Computed values

[r2SCAN+rVV10] hydroxylated α-Al2O3(0001) with a bridging OH density of 15.3 nm⁻², band of the bend of CH bonded to two C (mixed with the bend of OH bonded to two Al and Hf; the 5th highest in wavenumber of 7 such; one mode per cell) at the reacting site after the step O-H* + Hf(MeCp)2Me(OMe) → O-Hf(MeCp)2(OMe)* + CH4, 1.4 nm² cell (remark: not checked against measurements; the product may have lower forms): IR intensity per cell from the dynamic dipole normal to the surface = 3.0 km/mol
[PBEsol] Si(100)-(2×1), with one H on each dimer atom, band of the Si-H stretch of SiH bonded to three Si (one mode per cell) at the reacting site after the step Si-H* + HfCp(NMe2)3 → Si-Hf(C5H5)(NMe2)2* + HNMe2, 1.2 nm² cell (remark: not checked against measurements; the product may have lower forms; rough, from few k-points): IR intensity per cell summed over both in-plane directions = 27 km/mol
[rev-vdW-DF2] (101) surface of α-cristobalite SiO2 with 4.9 Q³ silanols/nm², band of the antisymmetric C-H stretch of CH3 bonded to C (the higher in wavenumber of 2 such; 2 modes per cell) at the reacting site after the step O-H* + Hf(MeCp)2Me(OMe) → O-Hf(MeCp)2(OMe)* + CH4, 1.6 nm² cell (remark: not checked against measurements; the product may have lower forms): IR intensity per cell from the dynamic dipole normal to the surface = 1.1 km/mol
[PBEsol] AlN(0001) covered by 3/4 ML NH2 + 1/4 ML NH3 at Al atop sites, band of the scissor of NH2 bonded to Al (the higher in wavenumber of 2 such; 2 modes per cell), 1.0 nm² cell (remark: not checked against measurements; the slab has an unscreened polarization field): IR intensity per cell from the dynamic dipole normal to the surface = 0.0 km/mol